{"compound": "cubic Cs₄ZnSe₃", "space_group": "P2₁3", "system": "(3 1 1) surface plane", "method": "r2SCAN+rVV10", "surface energy per unit area [J/m²]": 0.34}
{"compound": "tetragonal LiGaSe₂", "space_group": "P4̄m2", "system": "(0 0 1) surface plane", "method": "r2SCAN+rVV10", "surface energy per unit area [J/m²]": 0.57}
{"compound": "Ti2Al2N", "space_group": "P-3m1", "system": "(01-12) surface", "method": "r²SCAN", "surface energy per unit area [J/m²]": 1.30}
{"compound": "Ac3Os4Ge13", "space_group": "I-4m2", "system": "(103) surface", "method": "r²SCAN", "surface energy per unit area [J/m²]": 0.90}
{"compound": "orthorhombic Li₃Ti₃Nb₅Co₈Si₈", "space_group": "Amm2", "system": "(0 3 1) surface plane, spin polarisation off", "method": "r²SCAN", "remark": "may be polar", "surface energy per unit area [J/m²]": 2.43}
{"compound": "triclinic Cd₂Be₃Se₄S", "space_group": "P1", "system": "(2 1 0) surface plane", "method": "r2SCAN+rVV10", "surface energy per unit area [J/m²]": 0.54}
{"compound": "monoclinic TaTe₂I₂", "space_group": "C2/m", "system": "(1 1 2̄) surface plane", "method": "r2SCAN+rVV10", "surface energy per unit area [J/m²]": 0.17}
{"compound": "monoclinic LiPbB₅O₁₀", "space_group": "P2₁/c", "system": "(0 1 0) surface plane", "method": "r²SCAN", "surface energy per unit area [J/m²]": 0.64}